chalcopyrite AgInSe2 in I-42d, (110) face, 6.6 Å film
functional: HSEsol
theoretical bandgap energy: 2.2 eV
expt.: bulk AgInSe2 (I-42d): band gap = 1.18 eV